transition-state theory on ωB97M(2)//PBE0-D3(BJ) with Lindemann falloff run on the gas-phase reaction AlHI2 → AlI + HI (remark: the same calculation in ωB97M-V missed its lab check on main-group rates) finished: log10 k(T, p) in s⁻¹ for T = 300 °C, p = 100 Pa, bath gas N2 = -11.1
r2SCAN run on interstitially incorporated Rh in amorphous Pd80Si20, initially placed in the largest voids and relaxed, averaged over sites (remark: a learned potential made the glass) finished: Rh Bader charge at the local minimum = -0.46 e, V_Bader(Rh) at the energy minimum = 16.0 Å³, magnetic moment of Rh at rest = 0.0 Bohr magnetons, shortest interatomic distance from Rh after relaxation = 2.32 Å